Calculated properties

| formula | system | method | remark | result |
|---|---|---|---|---|
| amorphous SiO2 with 4.1 OH per nm² | band of the Si-O stretch of O bonded to Hf and Si (mixed with the antisymmetric Hf-O stretch of O bonded to Hf and Si; the 2nd highest in wavenumber of 3 such; one mode per cell) at the reacting site after the step O-H* + (O)2HfCl2* → (O)3HfCl* + HCl (earlier: HfCl4 binds at O-H and loses Cl as HCl, then the grafted group loses Cl as HCl to another O-H), 1.5 nm² cell | r²SCAN+rVV10 | one small patch, and a learned potential made the glass; the product may have lower forms | share of the named motion in the band 74 % |
| interstitial O in amorphous Ga-Zn oxide (Ga:Zn = 5:1) | - | HSE06 (relaxed in HSE06) | a learned potential made the glass; not checked against measurements, and a related check on crystals missed | standard deviation over sites of the transition level (0/-2) 0.17 eV; standard deviation over sites of the transition level (0/-1) 0.34 eV; standard deviation over sites of the transition level (-1/-2) 0.18 eV; standard deviation over sites of the transition level above valence band (0/-2) 0.17 eV; standard deviation over sites of the transition level above valence band (0/-1) 0.34 eV; standard deviation over sites of the transition level above valence band (-1/-2) 0.19 eV |